{"formula": "HfO2 (polar orthorhombic, Pca2_1) co-doped with La on 6.25% and Gd on 6.25% of cation sites, with charge-compensating vacancies on 3.12% of the O sublattice", "case": "zero stress, single Hf28La2Gd2O62 SQS, single domain, axis 1 ∥ long axis, axis 3 ∥ P (fluorite reference)", "xc": "r2SCAN+rVV10", "remark": "not checked against measurements", "elastic stiffness coefficient c11 (Voigt notation) [GPa]": 357, "elastic stiffness coefficient c22 (Voigt notation) [GPa]": 384, "elastic stiffness coefficient c33 (Voigt notation) [GPa]": 387, "elastic stiffness coefficient c23 (Voigt notation) [GPa]": 138, "elastic stiffness coefficient c13 (Voigt notation) [GPa]": 121, "elastic stiffness coefficient c12 (Voigt notation) [GPa]": 150}
{"formula": "Pca2_1 HfO2:Al with 6.25% Al on the cation sublattice and 1.56% compensating plus 3.12% uncompensated V_O on the O sublattice", "case": "zero stress, single Hf30Al2O61 SQS, single domain, axis 1 ∥ long axis, axis 3 ∥ P (fluorite reference)", "xc": "DFT (LDA)", "remark": "not checked against measurements", "elastic stiffness coefficient c11 (Voigt notation) [GPa]": 394, "elastic stiffness coefficient c22 (Voigt notation) [GPa]": 392, "elastic stiffness coefficient c33 (Voigt notation) [GPa]": 388, "elastic stiffness coefficient c23 (Voigt notation) [GPa]": 140, "elastic stiffness coefficient c13 (Voigt notation) [GPa]": 132, "elastic stiffness coefficient c12 (Voigt notation) [GPa]": 162}
{"formula": "wurtzite GaN with 4.17% of the anions replaced by P", "case": "single-domain configuration, supercell of Ga48P2N46, σij = 0 for all components", "xc": "DFT (LDA)", "remark": "not checked against measurements", "elastic stiffness coefficient c11 (Voigt notation) [GPa]": 350, "elastic stiffness coefficient c12 (Voigt notation) [GPa]": 133, "elastic stiffness coefficient c13 (Voigt notation) [GPa]": 96, "elastic stiffness coefficient c33 (Voigt notation) [GPa]": 393, "elastic stiffness coefficient c44 (Voigt notation) [GPa]": 92}
{"formula": "(Ca, Ta)-codoped w-AlN with Ca on 4.17% and Ta on 2.08% of cation sites", "case": "fully relaxed, single Al45Ca2TaN48 SQS, single domain", "xc": "DFT (PBEsol)", "remark": "not checked against measurements", "elastic stiffness coefficient c11 (Voigt notation) [GPa]": 346, "elastic stiffness coefficient c12 (Voigt notation) [GPa]": 134, "elastic stiffness coefficient c13 (Voigt notation) [GPa]": 112, "elastic stiffness coefficient c33 (Voigt notation) [GPa]": 311, "elastic stiffness coefficient c44 (Voigt notation) [GPa]": 102}
{"formula": "Yb-substituted wurtzite GaN (25% cation-site substitution)", "case": "fully relaxed, single Ga36Yb12N48 SQS, single domain", "xc": "r2SCAN+rVV10", "remark": "not checked against measurements", "elastic stiffness coefficient c11 (Voigt notation) [GPa]": 275, "elastic stiffness coefficient c12 (Voigt notation) [GPa]": 136, "elastic stiffness coefficient c13 (Voigt notation) [GPa]": 119, "elastic stiffness coefficient c33 (Voigt notation) [GPa]": 255, "elastic stiffness coefficient c44 (Voigt notation) [GPa]": 75}
{"formula": "magnesium-doped Hf0.5Zr0.5O2 in the polar Pca2_1 phase, Mg on 3.12% of cation sites with compensating V_O on 1.56% of O sites", "case": "coherently strained (001) film, -1% biaxial, disorder represented by one Zr16Hf15MgO63 quasirandom cell, single ferroelectric domain, 1-axis long, 3-axis parallel to the fluorite-referenced polarization", "xc": "DFT (r2SCAN)", "remark": "not checked against measurements", "elastic stiffness coefficient c11 (Voigt notation) [GPa]": 395, "elastic stiffness coefficient c22 (Voigt notation) [GPa]": 397, "elastic stiffness coefficient c33 (Voigt notation) [GPa]": 407, "elastic stiffness coefficient c23 (Voigt notation) [GPa]": 138, "elastic stiffness coefficient c13 (Voigt notation) [GPa]": 120, "elastic stiffness coefficient c12 (Voigt notation) [GPa]": 163}
{"formula": "La-substituted wurtzite Al0.75Sc0.25N (16.7% cation-site substitution)", "case": "(0001)-oriented film at +3% biaxial strain, single Al28Sc12La8N48 special quasirandom structure, monodomain", "xc": "DFT (r2SCAN)", "remark": "not checked against measurements", "elastic stiffness coefficient c11 (Voigt notation) [GPa]": 199, "elastic stiffness coefficient c12 (Voigt notation) [GPa]": 107, "elastic stiffness coefficient c13 (Voigt notation) [GPa]": 110, "elastic stiffness coefficient c33 (Voigt notation) [GPa]": 178, "elastic stiffness coefficient c44 (Voigt notation) [GPa]": 81}
{"formula": "wurtzite AlN with Zn on 16.7% of the cation sites and Si on 16.7% of the cation sites", "case": "(0001) film at +2% biaxial strain, one quasi-random Al32Zn8Si8N48 cell, single domain", "xc": "DFT (PBEsol)", "remark": "not checked against measurements", "elastic stiffness coefficient c11 (Voigt notation) [GPa]": 325, "elastic stiffness coefficient c12 (Voigt notation) [GPa]": 105, "elastic stiffness coefficient c13 (Voigt notation) [GPa]": 101, "elastic stiffness coefficient c33 (Voigt notation) [GPa]": 311, "elastic stiffness coefficient c44 (Voigt notation) [GPa]": 106}
{"formula": "wurtzite Zn0.67Mg0.33O doped with Na on 4.17% of cation sites and charge-compensated by vacancies on 2.08% of the O sites", "case": "fully relaxed, single Zn30Mg16Na2O47 SQS, single domain", "xc": "DFT (PBEsol)", "remark": "not checked against measurements", "elastic stiffness coefficient c11 (Voigt notation) [GPa]": 179, "elastic stiffness coefficient c12 (Voigt notation) [GPa]": 105, "elastic stiffness coefficient c13 (Voigt notation) [GPa]": 93, "elastic stiffness coefficient c33 (Voigt notation) [GPa]": 164, "elastic stiffness coefficient c44 (Voigt notation) [GPa]": 38}
{"formula": "(Mg, W)-codoped w-AlN with Mg on 37.5% and W on 12.5% of cation sites", "case": "fully relaxed, single Al24Mg18W6N48 SQS, single domain", "xc": "hybrid DFT (HSE06)", "remark": "not checked against measurements", "elastic stiffness coefficient c11 (Voigt notation) [GPa]": 266, "elastic stiffness coefficient c12 (Voigt notation) [GPa]": 118, "elastic stiffness coefficient c13 (Voigt notation) [GPa]": 96, "elastic stiffness coefficient c33 (Voigt notation) [GPa]": 153, "elastic stiffness coefficient c44 (Voigt notation) [GPa]": 85}
{"formula": "polar orthorhombic (Pca21) HfO2 with Y on 6.25% of the cation sites and compensating vacancies on 1.56% of the O sites", "case": "stress-free, one quasi-random Hf30Y2O63 cell, single domain, axis 1 the long one and 3 along the polarization as counted from fluorite", "xc": "DFT (LDA)", "remark": "not checked against measurements", "elastic stiffness coefficient c11 (Voigt notation) [GPa]": 407, "elastic stiffness coefficient c22 (Voigt notation) [GPa]": 400, "elastic stiffness coefficient c33 (Voigt notation) [GPa]": 391, "elastic stiffness coefficient c23 (Voigt notation) [GPa]": 137, "elastic stiffness coefficient c13 (Voigt notation) [GPa]": 134, "elastic stiffness coefficient c12 (Voigt notation) [GPa]": 167}
{"formula": "calcium-doped HfO2 in the polar Pca2_1 phase, Ca on 3.12% of cation sites with compensating V_O on 1.56% of O sites", "case": "coherently strained (001) film, +3% biaxial, disorder represented by one Hf31CaO63 quasirandom cell, single ferroelectric domain, 1-axis long, 3-axis parallel to the fluorite-referenced polarization", "xc": "DFT (PBEsol)", "remark": "not checked against measurements", "elastic stiffness coefficient c11 (Voigt notation) [GPa]": 131, "elastic stiffness coefficient c22 (Voigt notation) [GPa]": 322, "elastic stiffness coefficient c33 (Voigt notation) [GPa]": 318, "elastic stiffness coefficient c23 (Voigt notation) [GPa]": 89, "elastic stiffness coefficient c13 (Voigt notation) [GPa]": 32, "elastic stiffness coefficient c12 (Voigt notation) [GPa]": 18}